Computed values

When Zr3SiO8 (space group P-43m) is calculated with r²SCAN, the bulk modulus is 241 GPa.

We ran r²SCAN on Li2SrGeO4 (space group I-42m) and found that its formation energy is -2.43 eV per atom.

When Ge3AsP2 (space group C2/m) is calculated with r2SCAN+rVV10, the lattice thermal conductivity in its best direction at 300 K by the Boltzmann equation in r2SCAN is 38.88 W/(m K).

When Co5Ga6 (space group Immm) is calculated with GGA-PBEsol, the magnetic moment is 0.00 μB per atom.

We ran r2SCAN+rVV10 on Hg2Zn2Te3Se (space group C2) and found that its lattice thermal conductivity in its best direction at 300 K by the Boltzmann equation in r2SCAN is 0.99 W/(m K).

We ran r2SCAN+rVV10 on orthorhombic SiAs2 (space group Pbam) and found that its density is 4.23 g/cm³, its energy above competing phases is -29 meV/atom and its cohesive energy is 3.75 eV/atom. In the lab, it shows a density of 4.3 g/cm³.

We ran HSEsol on TlTeS (space group P1) and found that its calculated band gap is 1.29 eV.

We ran PBE0 on Sr12Al14O33 (space group P1) and found that its calculated least direct gap is 4.82 eV, its calculated band gap with spin-orbit coupling is 4.82 eV, its density is 3.46 g/cm³ and its energy above competing phases is 5 meV/atom.